DFT results

Formula & Space group & Theory & Centre of the filled Co d states [eV] \\
\hline
CoGeP & F-43m & DFT-r2SCAN & -2.42 \\
MoCoB & Pnma & r2SCAN+rVV10 & -2.40 \\